First-principles data

| crystal | functional | remark | work of separation [J/m²] |
|---|---|---|---|
| [1-210](10-15) STGB of hcp Re | r²SCAN | not checked against measurements; may depend on the cell's size | 5.20 |